DFT results

Formula  Case  Method  Remark  Result
the reaction Rh(Cp)* → Rh* + (Cp)* on Rh(111)  -  RPBE//rev-vdW-DF2  DFT didn't follow the whole path  activation barrier from the adsorbed reactant 1.30 eV
the gas-phase dissociation SiH2=NH → SiH2N + H  parent molecule: silanimine  CCSD(T)//ωB97X-D3(BJ)  not checked against measurements  bond dissociation energy at 0 K 4.62 eV
amorphous In-Ga mixed oxide with a molar In-to-Ga ratio of 1:1  In atom (bonded to 6 O at 2.09 to 2.34 Å), defect-free quenched configuration #3  HSE06 on r²SCAN geometries  such values missed their lab check, which had only other elements; a learned potential made the glass  quadrupole coupling C_Q of ¹¹⁵In -209 MHz
one He atom on free-standing graphene with a ten-atom hole (two fused rings) whose 8 rim atoms each carry one H  -  RPBE-D3(0) on r²SCAN+rVV10 geometries  r2SCAN+rVV10 missed its lab check on the few such cases measured; partly strain, at r2SCAN+rVV10's lattice constant  energy relative to the free gas (at the transition state for passing through) 0.060 eV; barrier to pass through the sheet from its physisorption well 0.097 eV
oxidative attack of aqueous HO₂⁻ on the Si–Sn bond of the SiF₃–SnH₃ cluster model of SiGeSn  3 further explicit waters, etchant at 1 mol/L, a second alternative to the lowest path found, multistep oxidation  ωB97M-V/C-PCM//B3LYP-D4  this method missed its lab check; rough, as a constrained structure stands in for a saddle  Gibbs energy barrier at 25 °C (largest rise from the reactants or any minimum reached first) 39.4 kJ/mol
Al/Rh-terminated RhAl(110) with adsorbed AlFI  -  optB88-vdW//rev-vdW-DF2  the same calculation in rev-vdW-DF2 missed its lab check; a pose with a barely broken bond is lower; some starts fell apart, so it may be short-lived  formation energy (against Al(s), HF(g), HI(g) and H2(g)) -4.39 eV
OH-covered amorphous InGaZnO₄ (6.9 nm⁻²)  etch step HCl(g) → Cl (on 1 Ga) + H (on 1 O) (HCl splitting its H-Cl bond, starting over Zn and O), periodic surface cell, 1.16 nm² in area  rev-vdW-DF2//r²SCAN+rVV10  not checked against measurements; one patch of a glass that a learned potential made; the surface is metastable, as it has a lower form  reaction energy (from the separated reactants to the product) -0.98 eV
(La, Ta) co-doped monoclinic Hf₀.₅Zr₀.₅O₂ (P21/c) with 3.12% La and 3.12% Ta on the cation sites  fully relaxed, single Hf₁₅Zr₁₅LaTaO₆₄ SQS  HSE06 on r²SCAN+rVV10 geometries  not checked against measurements  calculated band gap (counting any defect levels) 5.22 eV